At the CCSD(T)//ωB97X-D3(BJ) level, the gas-phase dissociative ionization e⁻ + SbH2(SH) → SbH(SH)⁺ + H + 2 e⁻ (remark: not checked against measurements) shows a thermodynamic threshold energy at 0 K of 10.40 eV. According to ωB97M-V//ωB97X-D3(BJ), the gas-phase dissociative ionization e⁻ + AlMe2(OSiMe3) → AlMe2⁺ + OSiMe3 + 2 e⁻ (remark: not checked against measurements) has a thermodynamic threshold energy at 0 K of 11.93 eV. At the B2GP-PLYP-D3(BJ)//ωB97X-D3(BJ) level, the Cl⁻ + WHCl4⁺ ion-pair channel of gas-phase WHCl5 under electron impact (remark: not checked against measurements) shows a thermodynamic threshold energy at 0 K of 6.81 eV. According to B2GP-PLYP-D3(BJ)//ωB97X-D3(BJ), the gas-phase ion-pair formation e⁻ + Ir(Me-amd)(C2H4) → Ir(Me-amd)⁻ (rearranged) + C2H4⁺ + e⁻ (Me-amd: N,N'-dimethylacetamidinato) (remark: not checked against measurements; includes a large, rough spin-orbit shift; spin-contaminated) has a thermodynamic threshold energy at 0 K of 12.33 eV. According to B2GP-PLYP-D3(BJ)//ωB97X-D3(BJ), the gas-phase dissociative ionization e⁻ + HfCp2Cl2 → HfCp2Cl + Cl⁺ + 2 e⁻ (remark: not checked against measurements) has a thermodynamic threshold energy at 0 K of 17.60 eV. According to CCSD(T)//ωB97X-D3(BJ), electron-impact dissociative attachment of SiHF2 gas forming SiHF and F⁻ (remark: not checked against measurements) has a thermodynamic threshold energy at 0 K of 1.84 eV. According to ωB97M-V//ωB97X-D3(BJ), the gas-phase dissociative electron attachment e⁻ + W(OMe)3 → W(OMe)2 + OCH3⁻ (remark: not checked against measurements; a ground state's spin is unsure) has a thermodynamic threshold energy at 0 K of 2.01 eV. According to ωB97M-V//ωB97X-D3(BJ), the gas-phase dissociative electron attachment e⁻ + SnMe3(NHtBu) → SnMe2(NHtBu) + CH3⁻ (remark: not checked against measurements) has a thermodynamic threshold energy at 0 K of 2.83 eV. At the CCSD(T)//ωB97X-D3(BJ) level, the ionizing collision of an electron with a free HOCl molecule producing ClO + H⁺ + 2e (remark: not checked against measurements) shows a thermodynamic threshold energy at 0 K of 17.64 eV. At the r2SCAN-D4//ωB97X-D3(BJ) level, the I⁻ + TeI3⁺ ion-pair channel of gas-phase TeI4 under electron impact (remark: not checked against measurements) shows a thermodynamic threshold energy at 0 K of 5.47 eV. According to r2SCAN-D4//ωB97X-D3(BJ), the gas-phase ion-pair formation e⁻ + SiBr(NMe2)2 → SiBr(NMe2)⁺ + NMe2⁻ + e⁻ (remark: not checked against measurements) has a thermodynamic threshold energy at 0 K of 9.78 eV. According to ωB97M-V//ωB97X-D3(BJ), the gas-phase dissociative electron attachment e⁻ + GaFI → GaF + I⁻ (remark: not checked against measurements) has a thermodynamic threshold energy at 0 K of -2.32 eV.